| Compound | Symmetry | Functional | Valence band DOS mass [m_0] | Effective density of states in the valence band at 300 K [cm⁻³] | VB1–VB2 splitting [eV] |
|---|---|---|---|---|---|
| ZnIn$_{2}$TeS$_{3}$ | No. 10 | r2SCAN+rVV10 | 1.5 | 4.8e+19 | 0.01 |